{"formula": "SiH₂I₂* → SiHI₂* + H* over Si-terminated CoSi₂(111) in the presence of 6.3 CH₂CHCH₂ per nm²", "case": "A = 1.12 nm²", "xc": "harmonic transition-state theory on RPBE//rev-vdW-DF2", "remark": "the surface itself rearranges; the layer rearranges into a higher form than its reference, and a lower one may exist; the search may have missed a lower arrangement of the layer; the barrier may be too low, as DFT didn't follow the whole path; may be too fast, as any rise to the separated fragments isn't counted", "log10(s_r) at 300 °C, with s_r the reactive sticking coefficient without blocking by the layer": -29.8}
{"formula": "indium gallium oxide (amorphous, 2 In per 1 Ga)", "case": "Ga atom (bonded to 5 O at 1.87 to 2.12 Å), undefected host, quenched structure no. 6", "xc": "HSE06 on r2SCAN geometries", "remark": "such values missed their lab check; a learned potential made the glass", "⁷¹Ga QCC (C_Q) [MHz]": 25.7}
{"formula": "clean GaAs(110) slab", "case": "C atom (bonded to 2 H, O and C; one of 4 alike) of intact adsorbed Si(OEt)4, surface coverage 0.74 nm⁻²", "xc": "r2SCAN ΔSCF on r2SCAN+rVV10 geometries", "remark": "not checked against measurements; less sure, as electrons probably drifted into a level that the hole pulls down", "C 1s BE shift vs. the C bonded to C, O and 2 H in tetraethoxysilane vapour [eV]": -0.31, "final-state (screening) part of the C 1s shift (relative to C bonded to 2 H, O and C in gaseous Si(OEt)4) [eV]": -1.77}
{"formula": "amorphous In-Ga oxide (In:Ga = 1:2)", "case": "O atom (bonded to 2 In and 2 Ga; 4.00 Å from the defect) at interstitial H (charge -1; as H on metal; nearest metals In at 1.8 Å, Ga at 2.3 Å, Ga at 2.5 Å, In at 3.0 Å and In at 3.1 Å)", "xc": "r²SCAN", "remark": "not checked against measurements; a learned potential made the glass; usually not the lowest form at this charge; without the cell's charged background, about 0.2 eV higher per unit of positive charge; with the core hole its sign may differ", "initial-state O 1s core-level shift (CLS) from the mean O binding energy in the defect-free film [eV]": 0.54, "O 1s binding energy shift in the initial-state approximation, relative to the same atom without the defect [eV]": -0.10}
{"formula": "h-boron nitride", "sg": "P6₃/mmc", "case": "N_B center, at the measured lattice, charge -1, spin 1/2, about Cs symmetry, nucleus: N with 2 N at 1.42 Å, part of the defect and with the most spin", "xc": "DD-PBE0 on HSE06 geometries", "remark": "a lower, rearranged state exists", "¹⁴N Fermi contact hyperfine constant [MHz]": 54.0, "nitrogen-14 anisotropic hyperfine parameter (A∥ − a)/2 [MHz]": 38.2, "C_Q(¹⁴N) [MHz]": 4.88, "Voronoi spin population of the atom [electrons]": 0.622}
{"formula": "monoclinic hafnium oxide", "sg": "P2₁/c", "case": "(Zr_Hf–Ba_Hf) defect complex, charge -1, spin 1/2, about C1 symmetry, nucleus: Zr with 7 O at 1.93 to 2.28 Å, part of the defect, 4.68 Å from the atom with the most spin", "xc": "HSE", "remark": "this charge is never the stable one; the isotropic part is numerically unsure by about 3 MHz; the isotropic part lacks core polarization", "⁹¹Zr Fermi contact term A_iso [MHz]": 0.14}
{"formula": "reaction MoCp(CO)2(NO)* → Mo(CO)2(NO)* + (Cp)* on Mo(110) precovered with 4.6 NH per nm²", "case": "A = 1.75 nm²", "xc": "rev-vdW-DF2", "remark": "this method missed its lab check on clean surfaces' barriers; the barrier may be far too high, as the path may not begin at the reactant's lowest pose; DFT didn't follow the whole path", "transition-state energy relative to the gas-phase reactant [eV]": -2.79}
{"formula": "clean Rh(111)", "case": "C atom (bonded to 3 C and Ru) of intact adsorbed Ru(EtCp)2, surface coverage 1.01 nm⁻²", "xc": "r2SCAN+rVV10", "remark": "partly dissociated, with a bond stretched by over 18%", "length of the shortest carbon–carbon bond [angstrom]": 1.43, "maximum bond distance r_max(C–C) [angstrom]": 1.50, "d_C-Ru [angstrom]": 2.21, "height z (z = 0 at the top heavy atom of the adsorbate-free surface) [angstrom]": 4.0}